Computed values

one oxygen atom introduced into the amorphous W64B20N16 structure, single supercell, lowest-energy position, d(W) = 1.99, 2.19, 2.21, 2.27 Å
functional: r2SCAN meta-GGA
remark: a most stable site has a host atom moved to another place, and a lower one may have been missed; a learned potential made the glass
vibrational frequency ν_min of O (lowest of 3 modes, fixed host): 348 1/cm
O vibrational frequency (host atoms fixed, middle of three modes): 352 1/cm
ω_max of the three O vibrational modes in the frozen-host approximation: 570 1/cm

one oxygen atom introduced into the amorphous Ru46W28N26 structure, single supercell, lowest-energy position, d(W) = 1.95, 2.11, 2.15 Å
functional: r2SCAN meta-GGA
remark: a most stable site has a host atom moved to another place, and a lower one may have been missed; a learned potential made the glass
vibrational frequency ν_min of O (lowest of 3 modes, fixed host): 252 1/cm
O vibrational frequency (host atoms fixed, middle of three modes): 452 1/cm
ω_max of the three O vibrational modes in the frozen-host approximation: 557 1/cm

oxygen atom adsorbed on the Al termination of NiAl(100), O at its most stable site, 1.5 atoms/nm²
functional: rev-vdW-DF2
vibrational wavenumber of O in the frozen host (lowest of its three modes): 115 1/cm
middle of the three vibrational frequencies of O (host atoms fixed): 533 1/cm
O vib. freq. (fixed host, max. of 3 modes): 542 1/cm

atomic O on the stepped Ir(211) surface, the most weakly bound atom of an adsorbed layer of 5.5 O atoms/nm² (4 per cell), with the others left on the surface, most stable site
functional: rev-vdW-DF2
vibrational wavenumber of O in the frozen host (lowest of its three modes): 139 1/cm
middle of the three vibrational frequencies of O (host atoms fixed): 482 1/cm
O vib. freq. (fixed host, max. of 3 modes): 601 1/cm

subsurface O_i at the Si/Ti-terminated C54-TiSi2(131) surface, axes a < b < c, the most weakly bound atom of an adsorbed layer of 9.5 O atoms/nm² (7 per cell), with the others left on the surface, most stable site up to 2.15 Å deep
functional: rev-vdW-DF2
vibrational wavenumber of O in the frozen host (lowest of its three modes): 326 1/cm
middle of the three vibrational frequencies of O (host atoms fixed): 521 1/cm
O vib. freq. (fixed host, max. of 3 modes): 597 1/cm

one oxygen atom introduced into the amorphous Ti47N33O20 structure, single supercell, lowest-energy position, d(Ti) = 1.94, 1.99, 2.12 Å
functional: r2SCAN meta-GGA
remark: a most stable site has a host atom moved to another place, and a lower one may have been missed; a learned potential made the glass
vibrational frequency ν_min of O (lowest of 3 modes, fixed host): 295 1/cm
O vibrational frequency (host atoms fixed, middle of three modes): 394 1/cm
ω_max of the three O vibrational modes in the frozen-host approximation: 524 1/cm

transition state for O diffusion into Pt(111), 10.6 O nm⁻² adsorbed layer with 5 atoms per cell, most weakly bound atom, between its lowest-energy site at depth 0 to 2.15 Å and that at depth 2.15 to 4.3 Å, other atoms of the layer left on the surface
functional: rev-vdW-DF2
remark: the layer reconstructs the surface, and other reconstructions may be lower; the saddle leads to a state with a displaced host atom
frozen-host vibration frequency of the oxygen atom for the softer of its two modes transverse to the path: 345 1/cm
frequency ν of the stiffer of the two O vibrations perpendicular to the diffusion path, host held fixed: 478 1/cm

the transition state for diffusion of O into the N-terminated ε-TaN(10-11) surface, the most weakly bound atom of an adsorbed layer of 4.8 O atoms/nm² (4 per cell), with the others left on the surface, between its most stable site on the surface and that up to 2.15 Å deep
functional: rev-vdW-DF2
remark: the saddle leads to a state with a displaced host atom; the saddle leads to a state with another adatom moved
frozen-host vibration frequency of the oxygen atom for the softer of its two modes transverse to the path: 468 1/cm
frequency ν of the stiffer of the two O vibrations perpendicular to the diffusion path, host held fixed: 609 1/cm